Computed values

1. rhombohedral Mg-V-Rh compound Mg₃VRh₄ (R-3m), (10-10)-oriented surface, 5.0 Å film: GGA-PBEsol density of states N(E) averaged over approximately E_F ± 0.2 eV 0.697 states/eV per atom
2. monoclinic Sc-Au-In-Sn compound Sc₈Au₆InSn (C2/m): PET-OMAD-S (machine-learned potential) bulk modulus B_0 97 GPa